Computed values

According to r²SCAN+U, Ca12Co7FeO24 (P2) has a net magnetization of 0.02 μ_B/atom.